DFT-r2SCAN predicts that Ni3Sb on c-BN(110) has an interface energy of 3.37 J/m².

r2SCAN+rVV10 with HSE06 band edges gives the CaP (10-10) [P-62m]/LaNbO4 (010) [C2/c] interface a valence offset (film less substrate) of 4.13 eV and a conduction offset (film less substrate) of -0.11 eV.

DFT-HSE06 predicts that Cl interstitial at the TiSi/Si interface with TiSi(101) ∥ Si(001) (incorporated dose: 1.69x10^14 at/cm2) (remark: another sort of site lies lower; a lone dopant may differ; an idealized interface; the same calculation in r2SCAN failed its lab check) has an energy relative to the main interface site (as an interstitial, in the interior of Si) of 1.25 eV, an energy relative to the main interface site (as an interstitial, in the interface) of 0.00 eV, an energy relative to the main interface site (in place of Si, in the first atomic layer of TiSi) of -1.24 eV and an energy relative to the main interface site (as an interstitial, in the interior of TiSi) of 2.39 eV.

r2SCAN+rVV10 with HSE06 band edges predicts that TaB2 (0001) [P6/mmm] on InSe (0001) [P6_3/mmc] (remark: this method failed a lab check: a barrier's change between two metals on one substrate) has an electron barrier of 0.52 eV and a hole barrier of 0.60 eV.

a dielectric-dependent hybrid+SOC gives β-Ga2O3/β-Al1.25In0.25Ga0.5O3 on β-Al1.25In0.5Ga0.25O3(010) (remark: this method failed a lab check: barrier for holes) a hole barrier from the first layer into the second of 0.146 eV.

a dielectric-dependent hybrid+SOC gives the PbHf0.75Ti0.25O3/PbZr0.5Sn0.5O3 interface grown on PbZr0.5Sn0.5O3(001) (remark: this method failed a lab check: barrier for electrons) an electron barrier from the first layer into the second of 0.137 eV.

r2SCAN+rVV10 with HSE06 band edges gives ScAs (100) [Fm-3m] on AgAuF4 (100) [I4/mcm] (remark: this method failed a lab check: a barrier's change between two metals on one substrate) an electron barrier of 1.52 eV and a hole barrier of 0.78 eV.

r2SCAN+rVV10 predicts that FePt (001) [P4/mmm] on top of LaCuOS (001) [P4/nmm] (remark: this method failed a lab check: work of separation) has a work of separation of 2.63 J/m².

r2SCAN with hybrid band edges gives 3C-SiC with an a-Ti0.9Si0.1O2 overlayer (remark: a learned potential made the glass; this method failed its lab check) an electron barrier of 0.934 eV and a hole barrier of 1.845 eV.

DFT-HSE06 predicts that TiGe2(010)/Ge(001) contact with Ga dopant atoms on interfacial Ge sites (incorporated dose: 1.24x10^14 at/cm2) (remark: an idealized interface; the same calculation in r2SCAN failed its lab check) has a shift of the electron barrier (doped less clean) of 0.10 eV.

DFT-r2SCAN predicts that 4H-SiC (000-1) contacted by IrSn2 has an interface energy of 1.62 J/m².

r2SCAN+rVV10 with HSE06 band edges predicts that Pd (100) [Fm-3m] on LiNbO3 (11-20) [R3c] (remark: this method failed a lab check: a barrier's change between two metals on one substrate) has an electron barrier of 1.65 eV and a hole barrier of 3.39 eV.

r2SCAN+rVV10 with HSE06 band edges predicts that the SrSnO3 (001) [Pnma]/Ga2AsP (100) [P-4m2] [zincblende (110)] interface has a valence offset (film less substrate) of -3.44 eV and a conduction offset (film less substrate) of -1.63 eV.

r2SCAN with HSE06 band edges predicts that OsO2 on AlN(0001) (remark: this method failed its lab check) has an electron barrier of 3.96 eV and a hole barrier of 1.65 eV.

r2SCAN with HSE06 band edges gives Si (100) contacted by NbAu2 (remark: this method failed its lab check) an electron barrier of 0.49 eV and a hole barrier of 0.62 eV.

DFT-r2SCAN predicts that ZrSi2(010)/Si(001) contact with Sb dopant atoms on interfacial Si sites (incorporated dose: 1.69x10^14 at/cm2) (remark: an idealized interface; this method failed its lab check) has an electron barrier of 0.20 eV and a hole barrier of 0.58 eV.

DFT-r2SCAN gives aluminum impurity replacing silicon at the interface between β-phase Si3N4 and Si(111) (incorporated dose: 0.49x10^14 at/cm2) (remark: includes band bending; an idealized interface; this method failed its lab check) a potential step from the dopant (rise of Si3N4's bands against Si's) of 0.22 eV.

r2SCAN+rVV10 with HSE06 band edges gives P63/mmc AlTi4N3(0001) on P-3m1 La2O3(0001) (remark: this method failed a lab check: a barrier's change between two metals on one substrate) an electron barrier of 0.86 eV and a hole barrier of 4.41 eV.

a dielectric-dependent hybrid+SOC predicts that LaAlO3/YAlO3 on YAlO3(001) has a hole barrier from the first layer into the second of 0.398 eV, a calculated first layer's gap of 5.054 eV and a calculated second layer's gap of 8.063 eV.

r2SCAN+rVV10 predicts that bilayer SnCPH3O3 (remark: this method failed a lab check: normal stiffness) has a normal stiffness of 36.2 GPa/nm.

r2SCAN+rVV10 with HSE06 band edges predicts that the Ba3Nb2O8 (01-12) [R-3m]/InTaO4 (11-1) [P2/c] interface has a valence offset (film less substrate) of 0.06 eV and a conduction offset (film less substrate) of 0.89 eV.

r2SCAN+rVV10 gives NdPt2 (110) [Fd-3m] on top of Ca4As2O (001) [I4/mmm] a shortest distance across of 2.47 Å and an interface dipole of 0.71 eV.

dielectric-dependent PBE0 gives 4H-SiC with an a-Ge0.8Al0.2O1.9 overlayer (remark: a learned potential made the glass) a calculated insulator gap of 6.556 eV.

dielectric-dependent PBE0 gives GaN with an a-Sn0.9Ta0.1O2.05 overlayer (remark: a learned potential made the glass) a calculated insulator gap of 3.410 eV.